First-principles data

CoGaAl2 (P42/mnm) was studied in PBE, where its mass per unit volume equals 4.90 g/cm^3, its decomposition energy (negative if stable) equals 9 meV/atom, its atomisation energy per atom equals 3.99 eV atom⁻¹ and its electronic density of states at the Fermi level N(E<sub>F</sub>) equals 0.23 per eV per atom.
Gd<sub>4</sub>C<sub>2</sub>OSe (R-3m, rhombohedral) was studied in r²SCAN, where its E<sub>f</sub> equals -1.52 eV atom⁻¹.
Within r²SCAN, InCdRhLi<sub>2</sub> (R-3m, rhombohedral) is found to have a mass per unit volume of 6.82 g/cm^3, a decomposition energy (negative if stable) of 34 meV/atom, an atomisation energy per atom of 2.76 eV atom⁻¹ and an electronic density of states at the Fermi level N(E<sub>F</sub>) of 0.29 per eV per atom.
MgPd2Cd (P4/mmm) (no spin) was studied in r²SCAN, where its calculated electronic band gap equals 0.00 eV.
Within r²SCAN, Ba5PtAs3 (P63/mcm) is found to have a net magnetization of 0.07 Bohr magnetons per atom.
InAuPtDy (P4<sub>2</sub>/mmc, tetragonal) was studied in PBE (remark: 4f moments left out), where its net magnetization equals 0.00 Bohr magnetons per atom.
IrRuEuAs<sub>2</sub> (I-4m2, tetragonal) was studied in r²SCAN, where its volume equals 19.4 Å^3/atom.
Within PBE, Rh<sub>7</sub>Sc<sub>4</sub>P<sub>6</sub> (Im-3m, cubic) is found to have a mass per unit volume of 7.14 g/cm^3, a decomposition energy (negative if stable) of 33 meV/atom, an atomisation energy per atom of 5.67 eV atom⁻¹ and an electronic density of states at the Fermi level N(E<sub>F</sub>) of 0.42 per eV per atom.